Computed values

Within HSE06, substitutional As on the Sn site in CaIrSn in P31m (1 in 9) is found to have a density of states within about 0.4 eV of the Fermi energy of 0.340 states/eV per atom.
CaIr2Zn4 in I4/mmm was studied in PBEsol, where its density of states within about 0.4 eV of the Fermi energy equals 0.548 states/eV per atom.
Within r2SCAN, ordered Mg3Si1.5Ge0.5 in Amm2 is found to have a density of states within about 0.4 eV of the Fermi energy of 0.262 states/eV per atom and a ΔE_mix vs. P4/mbm Mg3Si2 and P4/mbm Mg3Ge2 of 1.673 meV atom⁻¹.
Within TM, SrZn2Al5 in Immm (remark: doubtful) is found to have a density of states within about 0.4 eV of the Fermi energy of 0.293 states/eV per atom.